bare MgO(100) slab, one impact of a neutral 15 eV Ar atom, incident along the normal, aimed at a point 0.1 Å from the highest Mg atom, on a line that passes 0.10 Å from Mg at the top and 0.09 Å from O 2.1 Å below the top, slab at 0 K; r2SCAN molecular dynamics (remark: not checked against measurements; the total energy wasn't well conserved; one trajectory, not a mean); kinetic energy of the scattered Ar: 3.33 eV; ratio of outgoing to incoming kinetic energy for scattered argon: 22.2 %
isolated graphene monolayer, one impact of a neutral 50 eV Ar atom, 55° off normal, 0 K slab, initial line of flight 1.92 and 1.27 Å from two outermost-layer C atoms; r2SCAN molecular dynamics (remark: not checked against measurements; one trajectory, not a mean); kinetic energy of the scattered Ar: 24.50 eV; ratio of outgoing to incoming kinetic energy for scattered argon: 49.0 %; final polar angle of the scattered Ar atom relative to the surface normal: 57 deg; lab-frame scattering angle of reflected Ar w.r.t. its incident direction: 68 deg